DFT results

Task: estimate the harmonic transition-state theory on r2SCAN+rVV10//rev-vdW-DF2 result for the Ru(CO)5* fragmentation step giving Ru(CO)4* + CO* on an Ru(0001) slab (remark: the same calculation in rev-vdW-DF2 missed its lab check on barriers; a ligand is bound by another atom than usual; it probably has a faster way to split).
Answer: log10(kf/s⁻¹) at 200 °C 12.0, log10(kf/s⁻¹) at 300 °C 12.2 and log10(kf/s⁻¹) at 400 °C 12.3

Task: estimate the harmonic transition-state theory on r2SCAN+rVV10//rev-vdW-DF2 result for SiI3CH3* dissociation to SiI2CH3* and I* on Mo/Si-terminated t-MoSi2(110) (remark: the same calculation in rev-vdW-DF2 missed its lab check on barriers; the saddle has no imaginary mode on a rigid slab; the barrier may be too low, as DFT didn't follow the whole path; an earlier saddle may be higher).
Answer: log10(kf/s⁻¹) at 200 °C 9.4, log10(kf/s⁻¹) at 300 °C 10.0, log10(kf/s⁻¹) at 400 °C 10.4, log₁₀(k_−1/s⁻¹), reverse step, per site with θ = 1 for each reacting adsorbate, T = 300 °C 2.9 and log10 of the reactive sticking probability at 300 °C 0.0

Q: What does harmonic transition-state theory on rev-vdW-DF2 give for the reaction SiHOC(CF3)(CHC(CF3)(O))* → hfac* + SiH* on Rh(100) (hfac: hexafluoroacetylacetonate) (remark: this method missed its lab check on barriers)?
A: The log10(kf/s⁻¹) at 200 °C is 9.4, the log10(kf/s⁻¹) at 300 °C is 10.0, the log10(kf/s⁻¹) at 400 °C is 10.4 and the log₁₀(k_−1/s⁻¹), reverse step, per site with θ = 1 for each reacting adsorbate, T = 300 °C is 5.8.

Task: estimate the harmonic transition-state theory on r2SCAN+rVV10//rev-vdW-DF2 result for CHC* decomposition to CH* and C* over Si/Ti-terminated TiSi2(131) (C54 phase, a < b < c) (remark: the same calculation in rev-vdW-DF2 missed its lab check on barriers).
Answer: log10(kf/s⁻¹) at 200 °C -1.7, log10(kf/s⁻¹) at 300 °C 0.9 and log10(kf/s⁻¹) at 400 °C 2.7

Task: estimate the harmonic transition-state theory on RPBE//rev-vdW-DF2 result for the reaction Ni(tmeda)Cl2* → Ni(tmeda)Cl* + Cl* on Al-terminated NiAl(100) (tmeda: tetramethylethylenediamine) (remark: may be bound too weakly, as this method favours another spin; it probably has a faster way to split).
Answer: log10(kf/s⁻¹) at 200 °C 11.8, log10(kf/s⁻¹) at 300 °C 11.9, log10(kf/s⁻¹) at 400 °C 12.0, log₁₀(k_−1/s⁻¹), reverse step, per site with θ = 1 for each reacting adsorbate, T = 300 °C 8.3 and log10 of the reactive sticking probability at 300 °C 0.0

Task: estimate the harmonic transition-state theory on rev-vdW-DF2 result for the ligand-dissociation step Mo(cyclo[CCHCHCHCH])* ⟶ Mo* + cyclo[CCHCHCHCH]* at the Mo(110) surface (remark: this method missed its lab check on barriers; an adsorbate's ring lies on the surface, and has nearly left its metal; the saddle has no imaginary mode on a rigid slab).
Answer: log10(kf/s⁻¹) at 200 °C 10.1, log10(kf/s⁻¹) at 300 °C 10.5 and log10(kf/s⁻¹) at 400 °C 10.7

Q: What does harmonic transition-state theory on optB88-vdW//rev-vdW-DF2 give for the reaction Ta(NH3)(Cp)* → Ta(Cp)* + NH3* on N-terminated ε-TaN(10-11) (remark: the same calculation in rev-vdW-DF2 missed its lab check on barriers; the barrier may be far too high, as the path may not begin at the reactant's lowest pose)?
A: The log10(kf/s⁻¹) at 200 °C is 7.2, the log10(kf/s⁻¹) at 300 °C is 8.5, the log10(kf/s⁻¹) at 400 °C is 9.5 and the log₁₀(k_−1/s⁻¹), reverse step, per site with θ = 1 for each reacting adsorbate, T = 300 °C is 1.1.

Q: What does harmonic transition-state theory on r2SCAN+rVV10//rev-vdW-DF2 give for the reaction Ru(EtCp)2* → Ru(EtCp)* + (EtCp)* on Al-terminated RuAl(100) precovered with 13.6 H per nm² (1.61 nm² surface supercell) (remark: the same calculation in rev-vdW-DF2 missed its lab check on clean surfaces' barriers; DFT didn't follow the whole path; may be too fast, as any rise to the separated fragments isn't counted)?
A: The log10(kf/s⁻¹) at 200 °C is -2.6, the log10(kf/s⁻¹) at 300 °C is 0.0 and the log10(kf/s⁻¹) at 400 °C is 1.9.

Q: What does harmonic transition-state theory on r2SCAN+rVV10//rev-vdW-DF2 give for the reaction ZrCp2Cl2* + H* → ZrCpCl2* + CpH* on Al-terminated D023-ZrAl3(110) (remark: the same calculation in rev-vdW-DF2 missed its lab check on barriers; a lower path, on which other bonds change too, may exist; only an estimate, as no saddle converged)?
A: The log10 of the forward reaction rate per site in s⁻¹ at unit coverages and 200 °C is -5.1, the log10 of the forward reaction rate per site in s⁻¹ at unit coverages and 300 °C is -2.0, the log10 of the forward reaction rate per site in s⁻¹ at unit coverages and 400 °C is 0.3 and the log₁₀(k_−1/s⁻¹), reverse step, per site with θ = 1 for each reacting adsorbate, T = 300 °C is -3.3.

Q: What does harmonic transition-state theory on rev-vdW-DF2 give for the ligand-loss step in which adsorbed Al(N(CH3)2)(Cp) sheds its Cp ring, which stays adsorbed, leaving Al(N(CH3)2)*, on the Ni2Al3(10-11) surface terminated by Al (remark: this method missed its lab check on barriers)?
A: The log10(kf/s⁻¹) at 200 °C is 6.5, the log10(kf/s⁻¹) at 300 °C is 7.8, the log10(kf/s⁻¹) at 400 °C is 8.7 and the log₁₀(k_−1/s⁻¹), reverse step, per site with θ = 1 for each reacting adsorbate, T = 300 °C is 5.4.

Task: estimate the harmonic transition-state theory on RPBE//rev-vdW-DF2 result for SiH4* dissociation into SiH3* and H* on Si-terminated NbSi2(10-12) with 16.9 preadsorbed Nb atoms per nm² (1.53 nm² surface supercell) (remark: the surface itself rearranges; the layer rearranges into a lower form than its reference; an adsorbed state may be short-lived; it may split as it lands; counts from the reactant's rearranged layer; the layer is metastable).
Answer: log10(kf/s⁻¹) at 200 °C 12.9, log10(kf/s⁻¹) at 300 °C 12.9 and log10(kf/s⁻¹) at 400 °C 12.9

Task: estimate the harmonic transition-state theory on r2SCAN+rVV10//rev-vdW-DF2 result for the reaction Ir(CH2CHCHCH2)(Cp)* → Ir(CH2CHCCH2)(Cp)* + H* on Ir(111) precovered with 7.4 O per nm² (1.61 nm² surface supercell) (remark: the same calculation in rev-vdW-DF2 missed its lab check on clean surfaces' barriers; may be too fast, as any rise to the separated fragments isn't counted).
Answer: log10(kf/s⁻¹) at 200 °C 8.4, log10(kf/s⁻¹) at 300 °C 9.4 and log10(kf/s⁻¹) at 400 °C 10.0

Q: What does harmonic transition-state theory on RPBE//rev-vdW-DF2 give for the reaction Si2Cl6* → 2 SiCl3* on Si-terminated IrSi(011) (axes b < a < c) precovered with 7.6 Cl per nm² (1.57 nm² surface supercell) (remark: the layer rearranges into a higher form than its reference, and a lower one may exist; only an estimate, as no saddle converged; may be too fast, as any rise to the separated fragments isn't counted; the reactant is unbound in this method, so this means little)?
A: The log10(kf/s⁻¹) at 200 °C is -51.0, the log10(kf/s⁻¹) at 300 °C is -40.1 and the log10(kf/s⁻¹) at 400 °C is -32.4.

Task: estimate the harmonic transition-state theory on RPBE//rev-vdW-DF2 result for the reaction Pt(CH3)2(CO)2* + O* → Pt(CH2)(CH3)(CO)2* + OH* on the Pt(111) surface.
Answer: log10 of the forward reaction rate per site in s⁻¹ at unit coverages and 200 °C -4.5, log10 of the forward reaction rate per site in s⁻¹ at unit coverages and 300 °C -1.5 and log10 of the forward reaction rate per site in s⁻¹ at unit coverages and 400 °C 0.6

Q: What does harmonic transition-state theory on r2SCAN+rVV10//rev-vdW-DF2 give for the reaction SiHCl3* → SiCl3* + H* on Si-terminated Mo3Si(110) precovered with 8.9 Si per nm² (1.35 nm² cell) (remark: the same calculation in rev-vdW-DF2 missed its lab check on clean surfaces' barriers; may be too fast, as any rise to the separated fragments isn't counted)?
A: The log10(kf/s⁻¹) at 200 °C is 7.6, the log10(kf/s⁻¹) at 300 °C is 8.4, the log10(kf/s⁻¹) at 400 °C is 8.9 and the log10 of the reactive sticking probability at 300 °C is -3.8.

Task: estimate the harmonic transition-state theory on rev-vdW-DF2 result for the reaction Hf(CH2)(CH3)* → Hf(CH3)* + CH2* on Hf/N-terminated HfN(100) (remark: this method missed its lab check on barriers).
Answer: log10(kf/s⁻¹) at 200 °C -4.9, log10(kf/s⁻¹) at 300 °C -1.9, log10(kf/s⁻¹) at 400 °C 0.2 and log₁₀(k_−1/s⁻¹), reverse step, per site with θ = 1 for each reacting adsorbate, T = 300 °C 12.2

Task: estimate the harmonic transition-state theory on optB88-vdW//rev-vdW-DF2 result for the reaction Ir(CO)* → Ir* + CO* on Al/Ir-terminated IrAl(110) precovered with 6.8 Al(CH3) per nm² (1.02 nm² cell) (remark: the same calculation in rev-vdW-DF2 missed its lab check on clean surfaces' barriers; the barrier may be too high, as the path starts above the reactants' lowest state).
Answer: log10(kf/s⁻¹) at 200 °C -19.0, log10(kf/s⁻¹) at 300 °C -13.5 and log10(kf/s⁻¹) at 400 °C -9.7

Q: What does harmonic transition-state theory on RPBE//rev-vdW-DF2 give for the reaction Zr(CH3O)(MeCp)2(CH3)* + H* → Zr(CH3O)(MeCp)(CH3)* + MeCpH* on Si-terminated ZrSi2(021) (axes c < a < b) (MeCpH: 1-methylcyclopentadiene) (remark: the path may rise further; only an estimate, as no saddle converged)?
A: The log10 of the forward reaction rate per site in s⁻¹ at unit coverages and 200 °C is -10.1, the log10 of the forward reaction rate per site in s⁻¹ at unit coverages and 300 °C is -6.0, the log10 of the forward reaction rate per site in s⁻¹ at unit coverages and 400 °C is -3.1 and the log₁₀(k_−1/s⁻¹), reverse step, per site with θ = 1 for each reacting adsorbate, T = 300 °C is 0.1.

Task: estimate the harmonic transition-state theory on r2SCAN+rVV10//rev-vdW-DF2 result for SiH3N(CH3)2* dissociation to SiH2N(CH3)2* + H* on the Co/Si termination of CoSi(100), Cp-precovered at 1.9 nm⁻² (1.56 nm² surface supercell) (remark: the same calculation in rev-vdW-DF2 missed its lab check on clean surfaces' barriers; it may split as it lands; the slab's lower magnetic state isn't used; may be too fast, as any rise to the separated fragments isn't counted).
Answer: log10(kf/s⁻¹) at 200 °C 12.9, log10(kf/s⁻¹) at 300 °C 13.0 and log10(kf/s⁻¹) at 400 °C 13.0

Q: What does harmonic transition-state theory on r2SCAN+rVV10//rev-vdW-DF2 give for the surface reaction SiI3N(C(CH3)(NCH3))(CH3)(ads) → Me-amd(ads) + SiI3(ads) on CoSi2(110) (Co/Si termination) (Me-amd: N,N'-dimethylacetamidinate) (remark: the same calculation in rev-vdW-DF2 missed its lab check on barriers; a lower, chelated state may have been missed; the saddle is mainly another motion than the bond's breaking; further bonds break past the saddle)?
A: The log10(kf/s⁻¹) at 200 °C is 7.2, the log10(kf/s⁻¹) at 300 °C is 8.3 and the log10(kf/s⁻¹) at 400 °C is 9.0.

Q: What does harmonic transition-state theory on optB88-vdW//rev-vdW-DF2 give for HI* → H* + I* on Si-terminated TaSi2(10-12) with 6.5 I/nm² preadsorbed (1.53 nm² surface supercell) (remark: the same calculation in rev-vdW-DF2 missed its lab check on clean surfaces' barriers; the surface itself rearranges; an adsorbed state may be short-lived; the barrier may be too high, as the path starts above the reactants' lowest state; the layer rearranges into a higher form than its reference, and a lower one may exist; the search may have missed a lower arrangement of the layer)?
A: The log10(kf/s⁻¹) at 200 °C is 0.8, the log10(kf/s⁻¹) at 300 °C is 2.8 and the log10(kf/s⁻¹) at 400 °C is 4.2.

Task: estimate the harmonic transition-state theory on optB88-vdW//rev-vdW-DF2 result for the reaction Al(N(CH3)2)(Cp)* → Al(N(CH3)2)* + (Cp)* on Al/Co-terminated CoAl(110) (remark: the same calculation in rev-vdW-DF2 missed its lab check on barriers; an adsorbate's ring lies on the surface, and has nearly left its metal).
Answer: log10(kf/s⁻¹) at 200 °C 9.8, log10(kf/s⁻¹) at 300 °C 10.5 and log10(kf/s⁻¹) at 400 °C 11.0

Task: estimate the harmonic transition-state theory on r2SCAN+rVV10//rev-vdW-DF2 result for the reaction SiH3CH3* → CH3* + SiH3* on Si-terminated MnP-type RhSi(011) (axes b < a < c) precovered with 20.2 Rh per nm² (1.58 nm² surface supercell) (remark: the same calculation in rev-vdW-DF2 missed its lab check on clean surfaces' barriers; it may split as it lands; the path may rise further; only an estimate, as no saddle converged; further bonds break past the saddle).
Answer: log10(kf/s⁻¹) at 200 °C 12.2, log10(kf/s⁻¹) at 300 °C 12.3 and log10(kf/s⁻¹) at 400 °C 12.3

Task: estimate the harmonic transition-state theory on optB88-vdW//rev-vdW-DF2 result for the AlH(CH3)I* → Al(CH3)I* + H* step on the (001) face of Al/Cu-terminated η2-CuAl, indexed with b < c < a (remark: the same calculation in rev-vdW-DF2 missed its lab check on barriers; no saddle was found on the path).
Answer: log10(kf/s⁻¹) at 200 °C 8.5, log10(kf/s⁻¹) at 300 °C 9.5, log10(kf/s⁻¹) at 400 °C 10.3, log₁₀(k_−1/s⁻¹), reverse step, per site with θ = 1 for each reacting adsorbate, T = 300 °C 11.3 and log10 of the reactive sticking probability at 300 °C 0.0